Relaxed structures from a DFT study of Sn on Si's site at the Si core of the 90° Shockley partial in SiC (F-43m)

They can include metastable forms and reference structures, such as a clean host or a free molecule. Learned potentials proposed many of the starting structures, and made any amorphous part.

The defect in the dipole's cell (C288Si287Sn, charge +2), relaxed in r2SCAN:
576
Lattice="15.0888 -15.1411 0.0158 16.9147 15.1411 -0.0209 0 0 12.3218" pbc="T T T"
C 15.71 -12.928 0.015
Si 17.453 -12.283 0.019
C 12.056 -10.42 0.014
C 17.394 -10.397 0.012
Si 13.837 -9.783 0.012
Si 19.142 -9.736 0.009
C 8.444 -7.887 0.019
C 13.826 -7.887 0.007
Si 15.609 -7.256 0.005
C 20.927 -5.374 0.004
Si 22.7 -4.78 0.02
Si 6.598 -4.703 0.016
C 22.753 -2.897 0.021
C 27.845 -2.915 0.007
C 6.527 -2.805 0.017
Si 2.854 -2.201 0.01
C 2.622 -0.31 0.04
Si 0.81 0.322 0.009
Si 6.046 0.363 0.039
C 27.27 2.156 0.007
Si 29.045 2.825 -0.003
C 18.152 4.734 -0.003
C 23.548 4.68 0.029
C 12.868 4.771 0
Si 25.352 5.324 0.006
Si 14.632 5.384 -0.002
Si 19.95 5.354 0.003
C 9.338 7.252 -0.006
C 14.635 7.258 0.003
C 19.965 7.252 0.002
Si 11.104 7.862 0.017
Si 16.399 7.889 -0.002
Si 21.754 7.882 0.009
C 11.081 9.72 0.045
C 16.359 9.774 -0.005
C 21.729 9.787 0
Si 12.827 10.359 0.004
Si 18.121 10.406 -0.007
C 18.019 12.296 -0.017
Si 14.47 12.908 -0.017
Si 10.922 0.515 0.119
Si 23.545 2.754 0.064
Si 24.524 -2.321 0.169
C 25.058 -0.499 0.606
Si 8.829 0.563 1.155
C 9.496 -2.774 1.31
C 26.592 -0.493 1.317
C 20.03 -10.365 1.536
C 11.133 -7.893 1.549
C 16.492 -7.884 1.546
C 21.773 -7.871 1.538
Si 12.932 -7.261 1.547
Si 23.544 -7.282 1.548
Si 18.26 -7.246 1.544
C 12.971 -5.357 1.542
C 18.292 -5.365 1.541
Si 9.385 -4.685 1.488
Si 14.776 -4.734 1.54
Si 20.067 -4.747 1.543
C 20.149 -2.865 1.535
C 3.785 -2.824 1.547
C 14.884 -2.838 1.536
Si 11.365 -2.161 1.491
Si 16.703 -2.204 1.531
C 22.17 -0.379 1.485
C 16.94 -0.317 1.513
Si 13.517 0.333 1.532
Si 18.767 0.314 1.49
Si 30.176 0.311 1.516
C 3.262 2.228 1.541
C 13.653 2.224 1.531
C 18.96 2.201 1.523
C 8.452 2.361 1.46
Si 20.797 2.804 1.53
Si 4.978 2.907 1.524
Si 15.433 2.855 1.531
Si 10.209 2.974 1.514
C 15.495 4.739 1.537
C 20.845 4.708 1.541
C 26.244 4.663 1.541
C 10.222 4.813 1.534
Si 6.689 5.42 1.509
Si 11.994 5.396 1.538
Si 17.276 5.369 1.537
C 17.287 7.258 1.539
Si 13.749 7.88 1.544
Si 19.066 7.885 1.54
C 13.713 9.753 1.547
C 19.03 9.781 1.536
Si 15.461 10.397 1.536
Si 20.805 10.416 1.536
C 15.369 12.281 1.525
Si 17.105 12.929 1.526
C 16.896 14.82 1.526
C 13.055 -12.938 1.55
Si 14.813 -12.297 1.555
C 14.74 -10.408 1.552
Si 11.132 -9.812 1.555
Si 16.504 -9.77 1.551
Si 7.546 -7.24 1.561
C 23.542 -5.439 1.556
C 7.55 -5.296 1.553
Si 25.291 -4.832 1.623
Si 21.925 -2.268 1.55
Si 26.965 -2.327 1.555
Si 5.546 -2.167 1.558
C 5.338 -0.269 1.631
C 11.774 -0.297 1.554
Si 3.477 0.344 1.575
Si 26.27 2.723 1.553
Si 22.654 5.324 1.567
C 22.666 7.249 1.551
C 11.989 7.252 1.553
C 25.263 -2.992 1.714
C 24.384 2.107 1.656
Si 23.92 0.233 1.867
C 9.156 -0.1 2.891
Sn 8.503 -2.12 3.037
C 29.281 -0.337 3.014
Si 21.342 0.271 3.016
Si 27.402 0.264 2.964
Si 10.92 0.392 3.042
C 11.036 2.268 3.05
Si 7.572 2.978 3.008
C 7.576 4.82 3.043
C 15.719 -12.928 3.095
Si 17.462 -12.284 3.097
C 12.052 -10.427 3.091
C 17.396 -10.402 3.091
Si 13.834 -9.786 3.09
Si 19.146 -9.753 3.083
C 8.443 -7.887 3.099
C 13.825 -7.89 3.086
C 19.131 -7.884 3.083
Si 15.608 -7.257 3.085
Si 20.893 -7.264 3.08
Si 10.238 -7.241 3.085
C 15.647 -5.366 3.081
C 20.903 -5.41 3.083
C 10.26 -5.304 3.073
Si 22.669 -4.84 3.09
Si 6.606 -4.69 3.099
Si 12.086 -4.717 3.079
Si 17.433 -4.733 3.08
C 22.676 -3.016 3.086
C 27.848 -2.902 3.102
C 6.43 -2.765 3.106
C 12.169 -2.813 3.08
C 17.536 -2.845 3.074
Si 2.854 -2.204 3.097
Si 14.035 -2.199 3.077
Si 19.328 -2.22 3.073
C 2.641 -0.309 3.106
C 14.313 -0.312 3.084
C 19.545 -0.332 3.051
Si 0.826 0.323 3.081
Si 16.122 0.326 3.071
C 16.285 2.212 3.071
C 21.657 2.157 3.094
C 27.245 2.161 3.066
C 5.831 2.345 3.074
Si 18.09 2.842 3.068
Si 29.033 2.815 3.063
Si 12.805 2.879 3.06
C 12.852 4.748 3.077
C 18.155 4.733 3.076
C 23.546 4.68 3.129
Si 25.353 5.322 3.088
Si 9.34 5.417 3.067
Si 14.624 5.373 3.076
Si 19.954 5.352 3.081
C 14.629 7.249 3.082
C 9.337 7.262 3.08
C 19.967 7.253 3.08
Si 11.107 7.857 3.098
Si 16.396 7.885 3.079
Si 21.758 7.884 3.087
C 11.09 9.704 3.127
C 16.357 9.771 3.077
C 21.734 9.797 3.08
Si 12.826 10.362 3.093
Si 18.119 10.403 3.076
C 18.019 12.294 3.07
Si 14.464 12.917 3.058
Si 6.029 0.495 3.223
Si 23.534 2.755 3.185
Si 24.357 -2.345 3.266
C 23.844 -0.512 3.73
Si 8.15 0.58 4.251
C 22.304 -0.5 4.402
C 26.735 -0.381 4.548
C 13.041 -12.941 4.625
Si 14.807 -12.302 4.632
C 14.736 -10.412 4.631
C 20.031 -10.359 4.632
Si 11.151 -9.789 4.631
Si 16.501 -9.773 4.629
C 11.142 -7.88 4.625
C 16.489 -7.887 4.626
C 21.777 -7.871 4.622
Si 12.937 -7.256 4.625
Si 18.257 -7.251 4.622
Si 23.545 -7.274 4.636
Si 7.544 -7.243 4.641
C 12.974 -5.355 4.619
C 18.288 -5.373 4.62
C 23.544 -5.424 4.643
C 7.551 -5.302 4.637
Si 20.061 -4.761 4.62
Si 14.779 -4.735 4.62
C 20.136 -2.889 4.616
C 3.779 -2.836 4.648
C 14.886 -2.84 4.617
Si 21.908 -2.325 4.608
Si 26.959 -2.271 4.632
Si 16.704 -2.205 4.615
C 11.621 -0.292 4.626
C 16.935 -0.317 4.615
Si 13.499 0.346 4.611
Si 18.746 0.317 4.599
Si 30.152 0.308 4.574
C 3.262 2.23 4.629
C 13.633 2.225 4.612
C 18.946 2.206 4.613
C 8.428 2.369 4.561
Si 20.777 2.819 4.619
Si 26.34 2.803 4.638
Si 4.975 2.922 4.617
Si 10.183 2.929 4.566
Si 15.432 2.855 4.609
C 15.489 4.736 4.617
C 20.838 4.719 4.627
C 26.28 4.708 4.624
C 10.215 4.779 4.604
Si 6.694 5.417 4.595
Si 11.983 5.383 4.614
Si 17.275 5.367 4.616
C 11.985 7.24 4.635
C 17.285 7.254 4.619
C 22.663 7.256 4.633
Si 13.747 7.872 4.623
Si 19.066 7.882 4.621
C 13.714 9.743 4.627
C 19.029 9.776 4.618
Si 15.46 10.397 4.616
Si 20.803 10.411 4.621
C 15.367 12.285 4.605
Si 17.104 12.93 4.608
C 16.892 14.822 4.59
Si 25.301 -4.821 4.682
Si 9.386 -4.702 4.652
C 25.278 -2.972 4.738
Si 5.53 -2.171 4.66
Si 11.334 -2.195 4.654
C 5.212 -0.288 4.71
Si 3.43 0.342 4.663
C 24.558 2.141 4.741
Si 22.647 5.336 4.651
C 9.497 -2.797 4.774
Si 24.989 0.259 4.953
C 8.071 -0.261 6.035
Si 21.516 0.261 6.045
Si 19.34 -2.219 6.148
C 19.633 -0.337 6.098
C 29.362 -0.341 6.129
Si 16.101 0.325 6.148
Si 27.567 0.262 6.083
Si 11.093 0.505 6.146
C 21.689 2.158 6.136
C 11.013 2.306 6.141
Si 12.822 2.9 6.148
Si 7.576 2.97 6.104
C 7.575 4.807 6.138
Si 9.341 5.399 6.144
Si 14.468 12.907 6.146
C 15.712 -12.927 6.174
Si 17.455 -12.28 6.177
C 12.056 -10.42 6.173
C 17.396 -10.396 6.17
Si 13.836 -9.783 6.172
Si 19.143 -9.735 6.164
C 8.444 -7.888 6.182
C 13.825 -7.887 6.168
C 19.137 -7.866 6.163
Si 10.247 -7.265 6.175
Si 15.609 -7.257 6.166
Si 20.903 -7.244 6.161
C 10.283 -5.359 6.172
C 15.647 -5.365 6.162
C 20.927 -5.376 6.164
Si 22.7 -4.78 6.181
Si 6.611 -4.695 6.178
Si 12.1 -4.735 6.166
Si 17.435 -4.734 6.16
C 22.753 -2.897 6.182
C 27.844 -2.917 6.168
C 6.558 -2.778 6.174
C 12.215 -2.83 6.17
C 17.54 -2.844 6.156
Si 2.858 -2.2 6.187
Si 8.389 -2.176 6.165
Si 14.048 -2.211 6.163
C 2.624 -0.308 6.2
C 14.282 -0.315 6.157
Si 0.808 0.323 6.169
Si 6.042 0.412 6.197
C 16.272 2.212 6.154
C 27.269 2.155 6.167
C 5.875 2.276 6.155
Si 18.083 2.845 6.151
Si 23.545 2.754 6.226
Si 29.044 2.825 6.157
C 18.151 4.735 6.159
C 23.549 4.679 6.191
C 12.847 4.754 6.158
Si 25.352 5.323 6.168
Si 14.625 5.376 6.158
Si 19.951 5.355 6.165
C 9.339 7.245 6.157
C 14.628 7.25 6.164
C 19.967 7.256 6.164
Si 11.103 7.858 6.177
Si 16.397 7.886 6.16
Si 21.758 7.886 6.17
C 11.08 9.716 6.207
C 16.358 9.772 6.158
C 21.737 9.798 6.161
Si 12.826 10.357 6.165
Si 18.122 10.406 6.158
C 18.022 12.297 6.156
Si 24.524 -2.321 6.329
C 25.057 -0.499 6.766
C 26.591 -0.494 7.478
C 22.172 -0.38 7.647
Si 8.496 0.535 7.607
C 13.055 -12.939 7.709
Si 14.813 -12.297 7.714
C 14.74 -10.409 7.711
C 20.029 -10.357 7.696
Si 11.134 -9.817 7.717
Si 16.504 -9.771 7.71
C 11.136 -7.902 7.714
C 16.493 -7.885 7.706
C 21.773 -7.871 7.7
Si 12.933 -7.266 7.711
Si 23.544 -7.284 7.709
Si 7.545 -7.243 7.723
Si 18.261 -7.247 7.704
C 12.973 -5.36 7.709
C 18.294 -5.367 7.701
C 23.541 -5.441 7.717
C 7.552 -5.304 7.715
Si 9.372 -4.698 7.689
Si 14.78 -4.737 7.705
Si 20.068 -4.748 7.703
C 20.151 -2.866 7.696
C 3.834 -2.806 7.722
C 9.418 -2.764 7.663
C 14.889 -2.84 7.704
Si 21.926 -2.269 7.711
Si 26.964 -2.329 7.715
Si 11.311 -2.194 7.68
Si 16.705 -2.208 7.696
Si 5.62 -2.149 7.738
C 11.606 -0.289 7.689
C 16.932 -0.319 7.68
Si 18.765 0.313 7.654
Si 30.173 0.31 7.675
Si 3.471 0.354 7.73
Si 13.482 0.351 7.691
C 3.262 2.234 7.7
C 13.625 2.225 7.691
C 18.958 2.2 7.685
C 8.413 2.332 7.664
Si 26.27 2.722 7.714
Si 20.796 2.805 7.692
Si 4.971 2.925 7.693
Si 10.192 2.934 7.707
Si 15.425 2.856 7.693
C 15.487 4.737 7.698
C 20.845 4.709 7.703
C 26.245 4.661 7.702
C 10.206 4.776 7.694
Si 22.654 5.324 7.729
Si 6.688 5.423 7.675
Si 11.981 5.38 7.704
Si 17.274 5.37 7.698
C 11.982 7.237 7.714
C 17.288 7.26 7.7
C 22.667 7.25 7.712
Si 13.744 7.872 7.707
Si 19.071 7.891 7.702
C 13.71 9.747 7.708
C 19.043 9.79 7.699
Si 15.459 10.394 7.698
Si 20.823 10.43 7.701
C 15.367 12.279 7.688
Si 17.103 12.928 7.691
C 16.891 14.82 7.684
Si 25.291 -4.834 7.784
C 5.365 -0.249 7.778
C 24.384 2.106 7.817
C 25.262 -2.993 7.874
Si 23.921 0.233 8.029
C 9.086 -0.291 9.137
Si 27.402 0.263 9.125
Si 19.143 -9.751 9.248
C 13.828 -7.893 9.248
C 19.131 -7.883 9.244
Si 15.61 -7.26 9.246
Si 20.891 -7.261 9.241
C 15.651 -5.369 9.242
C 20.902 -5.409 9.243
C 10.265 -5.322 9.24
Si 12.086 -4.718 9.244
Si 17.436 -4.736 9.24
C 22.676 -3.016 9.247
C 12.164 -2.804 9.242
C 17.541 -2.848 9.235
Si 14.024 -2.204 9.238
Si 19.331 -2.222 9.233
Si 8.592 -2.146 9.213
C 14.247 -0.312 9.241
C 19.546 -0.334 9.211
C 29.28 -0.337 9.174
Si 0.822 0.324 9.236
Si 16.095 0.327 9.226
Si 21.342 0.27 9.176
C 11.007 2.24 9.228
C 16.275 2.212 9.228
C 27.245 2.16 9.227
C 5.814 2.367 9.244
Si 18.086 2.842 9.228
Si 29.034 2.812 9.224
Si 12.789 2.865 9.24
Si 7.553 2.992 9.225
C 12.84 4.736 9.241
C 18.155 4.735 9.235
C 7.572 4.824 9.213
Si 25.353 5.32 9.249
Si 9.338 5.41 9.236
Si 14.618 5.368 9.24
Si 19.956 5.357 9.242
C 14.626 7.245 9.244
C 9.337 7.256 9.239
C 19.975 7.264 9.241
Si 16.395 7.884 9.241
Si 21.77 7.9 9.248
C 16.359 9.771 9.238
C 21.763 9.828 9.241
Si 18.123 10.406 9.237
C 18.028 12.297 9.228
Si 14.461 12.916 9.218
C 15.717 -12.927 9.254
Si 17.459 -12.281 9.261
C 12.054 -10.431 9.252
C 17.395 -10.401 9.251
Si 13.835 -9.789 9.251
C 8.444 -7.89 9.26
Si 10.242 -7.252 9.25
Si 22.669 -4.839 9.25
Si 6.652 -4.654 9.262
C 27.846 -2.903 9.263
C 6.65 -2.672 9.264
Si 2.868 -2.199 9.256
C 2.634 -0.305 9.254
Si 10.846 0.367 9.265
C 21.657 2.157 9.254
Si 23.534 2.755 9.346
C 23.545 4.679 9.29
Si 11.106 7.852 9.261
C 11.089 9.701 9.288
Si 12.825 10.36 9.254
Si 24.357 -2.345 9.426
Si 5.997 0.525 9.39
C 23.845 -0.512 9.891
Si 8.1 0.529 10.479
C 22.305 -0.5 10.562
C 26.735 -0.381 10.71
Si 30.153 0.307 10.734
C 8.434 2.336 10.728
C 16.894 14.823 10.749
C 13.04 -12.942 10.786
Si 14.807 -12.303 10.793
C 14.736 -10.413 10.793
C 20.026 -10.355 10.798
Si 11.153 -9.794 10.792
Si 16.501 -9.774 10.792
C 11.146 -7.889 10.785
C 16.49 -7.888 10.788
C 21.774 -7.865 10.782
Si 12.939 -7.259 10.785
Si 18.257 -7.251 10.785
Si 23.545 -7.273 10.796
Si 7.544 -7.243 10.801
C 12.978 -5.357 10.776
C 18.289 -5.374 10.783
C 23.544 -5.423 10.802
C 7.551 -5.307 10.8
Si 20.061 -4.761 10.782
Si 25.3 -4.821 10.842
Si 9.37 -4.687 10.787
Si 14.781 -4.735 10.778
C 20.137 -2.889 10.778
C 3.808 -2.831 10.79
C 9.41 -2.75 10.77
C 14.892 -2.841 10.768
Si 21.909 -2.325 10.769
Si 26.959 -2.271 10.793
Si 5.574 -2.153 10.8
Si 11.303 -2.165 10.803
Si 16.704 -2.206 10.77
C 11.573 -0.271 10.837
C 16.926 -0.318 10.763
Si 3.417 0.339 10.816
Si 13.433 0.343 10.799
Si 18.74 0.317 10.753
C 3.252 2.231 10.791
C 13.634 2.222 10.773
C 18.944 2.206 10.771
Si 20.776 2.819 10.778
Si 26.34 2.802 10.799
Si 4.965 2.923 10.799
Si 10.193 2.922 10.77
Si 15.426 2.851 10.772
C 15.491 4.736 10.777
C 20.838 4.719 10.786
C 26.281 4.706 10.785
C 10.212 4.777 10.768
Si 22.647 5.336 10.81
Si 6.687 5.425 10.764
Si 11.984 5.381 10.786
Si 17.275 5.367 10.777
C 11.985 7.24 10.796
C 17.288 7.256 10.779
C 22.664 7.256 10.793
Si 13.747 7.872 10.786
Si 19.069 7.885 10.781
C 13.714 9.743 10.787
C 19.036 9.78 10.776
Si 15.46 10.397 10.776
Si 20.813 10.418 10.779
C 15.367 12.286 10.762
Si 17.104 12.93 10.764
C 25.278 -2.972 10.899
C 5.175 -0.281 10.853
C 24.558 2.14 10.902
Si 24.989 0.259 11.114
Si 8.334 -2.154 12.231
C 7.824 -0.284 12.154
Si 21.514 0.261 12.204
Si 27.569 0.262 12.244
C 19.136 -7.865 12.327
Si 10.247 -7.261 12.323
Si 20.902 -7.242 12.324
C 10.284 -5.355 12.303
C 15.647 -5.364 12.322
Si 12.1 -4.728 12.315
Si 17.434 -4.732 12.321
C 12.22 -2.829 12.299
C 17.539 -2.843 12.314
Si 14.049 -2.202 12.307
Si 19.339 -2.218 12.308
C 14.3 -0.315 12.303
C 19.63 -0.336 12.254
C 29.365 -0.34 12.291
Si 16.099 0.326 12.299
C 16.278 2.213 12.311
C 21.688 2.158 12.295
C 5.874 2.259 12.316
C 11.079 2.359 12.308
Si 18.083 2.845 12.31
Si 12.832 2.91 12.315
Si 7.576 2.966 12.274
C 7.572 4.811 12.289
Si 9.34 5.405 12.308
